Computed values

Q: What does vdW-DF give for α-cristobalite GeO2(001) surface (7.2 Å slab) (remark: doubtful: it includes the strain energy of another functional's geometry)?
A: The surface formation energy is 1.36 J m⁻².

Task: estimate the revPBE result for P_Ga (q = 0) (next to 2 As and 2 P) in cubic Ga2PAs in F-43m (32 atoms per supercell).
Answer: calculated HOMO-LUMO energy gap ΔE_HL 0.000 eV

Task: estimate the HSE06@PBE result for Ar_i (q = 0) in orthorhombic SrGa2Se4 in Cccm (28 atoms per supercell).
Answer: calculated maximum gap around the Fermi energy 2.770 eV and calculated HOMO-LUMO energy gap ΔE_HL 2.770 eV

Task: estimate the DFT-PBEsol result for ilmenite LiNbO3(0001) surface (18.9 Å slab).
Answer: electron affinity χ 2.76 eV
In experiments on LiNbO3 (R3c), the electron affinity is 1.5 eV.

Q: What does DFT (r2SCAN) give for Sn_Sb (4-fold site) in monoclinic In3GaAs2Sb2 in Pm (dopant: Sn, 25%)?
A: The electronic density of states near the Fermi level (within about 0.4 eV) is 0.355 states/eV per atom.

Q: What does revPBE+D3(BJ) give for AuCd in R-3m?
A: The electronic density of states near the Fermi level (within about 0.4 eV) is 0.283 states/eV per atom.

Q: What does PET-OMAD-S (machine-learned potential) give for rhombohedral Be2Pb2As3P in R3m?
A: The G_H is 28.39 GPa, the VRH Young's modulus is 73.44 GPa, the single-crystal elastic constant C11 is 101.3 GPa, the single-crystal elastic constant C12 is 35.25 GPa, the single-crystal elastic constant C13 is 34.99 GPa and the single-crystal elastic constant C33 is 122.7 GPa.

Task: estimate the MACE-MPA-0 (machine-learned potential) result for the (110) surface of AgPbSn in Fmmm (4.9 Å film).
Answer: surface formation energy 0.39 J m⁻²